{"formula": "Bi3CoO6", "sg": "Cmc2_1", "xc": "r2SCAN+U", "mean Bader basin volume (Bi) [Å³]": 18.7, "mean Bader basin volume (Co) [Å³]": 10.7, "mean Bader basin volume (O) [Å³]": 14.5}
{"formula": "YbHfO3", "sg": "Pnma", "xc": "DFT-r2SCAN", "mean Bader basin volume (Yb) [Å³]": 14.0, "mean Bader basin volume (Hf) [Å³]": 10.0, "mean Bader basin volume (O) [Å³]": 13.2}
{"formula": "BaCaVO(PO4)2", "sg": "P2_1/c", "xc": "r2SCAN+U", "mean Bader basin volume (Ba) [Å³]": 24.4, "mean Bader basin volume (Ca) [Å³]": 11.7, "mean Bader basin volume (V) [Å³]": 7.4, "mean Bader basin volume (P) [Å³]": 2.8, "mean Bader basin volume (O) [Å³]": 14.9}
{"formula": "In2GaBi", "sg": "P21/m", "xc": "r2SCAN+rVV10", "mean Bader basin volume (In) [Å³]": 25.6, "mean Bader basin volume (Ga) [Å³]": 20.6, "mean Bader basin volume (Bi) [Å³]": 32.2}
{"formula": "Ba5Ga6F2", "sg": "P-3c1", "xc": "DFT-r2SCAN", "mean Bader basin volume (Ba) [Å³]": 30.6, "mean Bader basin volume (Ga) [Å³]": 32.8, "mean Bader basin volume (F) [Å³]": 15.5}
{"formula": "hexagonal TbH3", "xc": "DFT-r2SCAN", "mean Bader basin volume (Tb) [Å³]": 15.2, "mean Bader basin volume (H) [Å³]": 7.9}
{"formula": "siliceous ferrierite (SiO2)", "sg": "Immm", "xc": "DFT-r2SCAN", "mean Bader basin volume (Si) [Å³]": 2.7, "mean Bader basin volume (O) [Å³]": 18.6}
{"formula": "Fr3PtH5", "sg": "P4/mbm", "xc": "r2SCAN+rVV10", "mean Bader basin volume (Fr) [Å³]": 41.3, "mean Bader basin volume (Pt) [Å³]": 30.6, "mean Bader basin volume (H) [Å³]": 11.0}
{"formula": "TiRh4Zn2In", "sg": "P4/mmm", "xc": "DFT-r2SCAN", "mean Bader basin volume (Ti) [Å³]": 9.0, "mean Bader basin volume (Rh) [Å³]": 17.4, "mean Bader basin volume (Zn) [Å³]": 11.2, "mean Bader basin volume (In) [Å³]": 14.0}
{"formula": "BaAu4Zn2", "sg": "I4/mmm", "xc": "DFT-r2SCAN", "mean Bader basin volume (Ba) [Å³]": 21.8, "mean Bader basin volume (Au) [Å³]": 22.6, "mean Bader basin volume (Zn) [Å³]": 14.2}
{"formula": "C12H24Cl2CuMn2N4O8", "sg": "P-1", "xc": "r2SCAN+rVV10", "mean Bader basin volume (N) [Å³]": 12.8, "mean Bader basin volume (H) [Å³]": 5.5, "mean Bader basin volume (Cu) [Å³]": 10.7, "mean Bader basin volume (Mn) [Å³]": 10.8, "mean Bader basin volume (C) [Å³]": 7.1, "mean Bader basin volume (O) [Å³]": 16.1}
{"formula": "YZrRh", "sg": "Pnma", "xc": "DFT-r2SCAN", "mean Bader basin volume (Y) [Å³]": 17.0, "mean Bader basin volume (Zr) [Å³]": 17.4, "mean Bader basin volume (Rh) [Å³]": 32.7}